Simulation summary

BeAg2GeSe4 (space group I-42m) | HISS | harmonic average of the effective mass of holes over crystal directions 0.329 m₀
Mg$_{2}$Hg$_{5}$S$_{7}$ (space group R3m) | r2SCAN | lowest optical-branch frequency at the BZ center (negative for an imaginary mode) 15.99 cm⁻¹
Ca$_{2}$MgSe$_{3}$ (space group Immm) | revM06 | E$_{onset}$ (α = 10 μm⁻¹) 5.648 eV | 589 nm reflectivity 13.88 % | n at 589 nm 2.187 | extinction coefficient at 589 nm 0.000 | n at 193 nm 3.084 | extinction coefficient at 193 nm 1.422
HfVAl (space group P4/nmm) | r2SCAN | ρ × λ parallel to the c axis 15.60 10⁻¹⁶ Ω m²
β-gallium(III) oxide | evGW0@r²SCAN | calculated min. direct gap 4.751 eV [experimental value: smallest direct gap = 4.9 eV (β, ARPES)]
TiNb$_{5}$ (space group C2/m) | r2SCAN (remark: without LO-TO splitting) | highest phonon wavenumber at q = 0 (without LO–TO splitting) 207 cm⁻¹
NiLa3O (space group Pm-3m) | SevenNet-l3i5 (machine-learned potential) | longitudinal sound speed in the polycrystalline material 3.179 km s⁻¹ | transverse wave speed c$_{T}$ in a polycrystalline solid 1.437 km s⁻¹ | Debye temperature (elastic) 163.3 K
ordered BaAuAgSn$_{1.5}$Ge$_{0.5}$ (space group C2) | PBEsol | avg. distance from Ge to its 5 NNs 2.632 Å | avg. distance from Sn to its 5 NNs 2.804 Å